amorphous InGaZnO4, Ga atom (bonded to 4 O at 1.82 to 1.98 Å), defect-free, quenched sample 5 by HSE06 on r2SCAN geometries (remark: such values missed their lab check; a learned potential made the glass) -> C_Q(⁷¹Ga) 28.0 MHz